{"compound": "double perovskite LiLa2NbO6", "system": "(001) in-plane biaxial strain of +2.4%", "method": "r2SCAN meta-GGA", "theoretical bandgap energy [eV]": 3.84}